Ni-Al compound Ni3Al (Pm-3m), V_Ni–H complex, nearest neighbors of H: 5 Ni / r²SCAN (remark: run without spin, though r2SCAN would give the crystal moments) / partial charge on hydrogen from Bader analysis -0.21 e / H Bader volume 3.4 Å^3
the reaction CH3CH2OH* → CH2CH2OH* + H* on Ru(0001) precovered with 1.9 (EtCp) per nm², 1.59 nm² cell / r2SCAN+rVV10//rev-vdW-DF2 (remark: the same calculation in rev-vdW-DF2 missed its lab check on clean surfaces' barriers; it binds differently on the clean surface; the clean surface's cell may differ in width) / change in apparent activation energy relative to the clean surface, both measured from the gas phase 0.46 eV
carbon–neon neutral-atom pair in isolation, lowest-lying state found, measured from the free-atom dissociation limit / scalar-relativistic ωB97M-V (remark: not checked against measurements) / E_int at R = 0.7 Å 53.80 eV / E_int at R = 0.8 Å 30.91 eV / E_int at R = 0.9 Å 18.41 eV / E_int at R = 1 Å 11.44 eV / E_int at R = 1.1 Å 7.435 eV / E_int at R = 1.2 Å 5.022 eV
helium–selenium neutral-atom pair in isolation, lowest-lying state found, measured from the free-atom dissociation limit / scalar-relativistic ωB97M-V (remark: not checked against measurements) / E_int at R = 0.07 Å 8233.2 eV / E_int at R = 0.1 Å 4823.4 eV / E_int at R = 0.125 Å 3360.9 eV / E_int at R = 0.15 Å 2443.3 eV / E_int at R = 0.2 Å 1395.1 eV / E_int at R = 0.25 Å 861.5 eV
Mo(CH3)F5 adsorbed on the Mo (321) facet / rev-vdW-DF2 (remark: some starts fell apart, so it may be short-lived) / nearest-neighbour distance from adsorbate Mo to surface Mo 2.72 Å / shortest C–Mo bond length between adsorbate and surface 2.37 Å / shortest F–Mo bond length between adsorbate and surface 2.09 Å / intramolecular Mo–C bond length of the adsorbed species 2.41 Å / maximum Mo-F bond length within the adsorbate 2.10 Å
TS(MoCl5 + SiH4 → Mo(SiH3)Cl4 + HCl, gas-phase silylation), doublet reaction channel / ωB97X-V / distance between the H and Cl atoms of the bond being made 1.58 Å / Mayer bond order of the forming H-Cl bond 0.39
the aqueous conversion of [Mn(OH)(H2O)5]⁺ (octahedral, sextet) to [Mn(OH)(H2O)4]⁺ (trigonal bipyramidal, sextet), balanced by liquid water / r2SCAN-D4/SMD//B3LYP-D4 with no outer waters (remark: not checked against measurements) / standard Gibbs energy difference (products − reactants) at 25 °C 6.9 kJ/mol
Al2O3 film on the As-terminated In0.5Ga0.5As(001) substrate, Ga atom (bonded to 4 As at 2.48 to 2.50 Å; 8.4 Å into the In0.5Ga0.5As from the interface) in a stack / HSE06 ΔSCF (remark: atoms' shifts narrowly missed their lab check; one small model of the interface; the alloy is an ordered stand-in) / ΔE_B(Ga 2p) referenced to the average line position inside the In0.5Ga0.5As 0.01 eV
an extra In atom in amorphous Si4O5N2, Fermi level at mid-gap / r²SCAN (remark: not checked against measurements; a learned potential made the glass) / minimum-energy charge state q 1 e
otherwise pristine GaP(001)-2×4 in the mixed-dimer model, reaction PH3(g) + CH3* → PH2* + CH4(g) (exchange with a surface group; the molecule's H atom bonds to the surface group's C atom, and the rest of the molecule stays on the surface) at a surface Ga atom, P-H at a neighbouring site, 2.36 nm² periodic surface cell / HSE06-D3(BJ)//r2SCAN+rVV10 (remark: not checked against measurements) / ΔE‡ (from the adsorbed state) 1.89 eV / TS energy vs. separated reactants 1.12 eV / reverse activation energy from the adsorbed products 2.22 eV
Si(100)-(2×1), with one OH and one H on each dimer, and every OH on the same side of the row, then modified (OH replaced by Cl: 0.8 per nm²), recoil ejection of Cl from the surface, kick along the outward normal to the Cl atom, which has 1 Cl-Si bond to the surface and lies 0.14 Å below the highest atom, 1.18 nm² cell at 0 K / r²SCAN (remark: this method missed its lab check on differences between elements' cohesive energies) / energy to remove a neutral Cl atom to infinity without relaxation 4.16 eV
the reaction CCHCCHC* → CCHC* + CHC* on Co(0001) / RPBE//rev-vdW-DF2 (remark: the barrier may be too low, as DFT didn't follow the whole path) / forward barrier E_a,fwd, referenced to the adsorbed reactant 1.27 eV